With rev-vdW-DF2, we obtain for adsorbed Rh(CH2CHCH2)2(CH2CHCH) on Rh(211) a shortest adsorbate-surface Rh-Rh bond length of 2.67 angstrom, a closest C(ads)–Rh(surf) contact of 2.07 angstrom, a closest H(ads)–Rh(surf) contact of 1.93 angstrom, a maximum C-H bond length within the adsorbate of 1.15 angstrom, a maximum Rh-C bond length within the adsorbate of 2.24 angstrom and a longest carbon-carbon bond length in the adsorbate of 1.47 angstrom.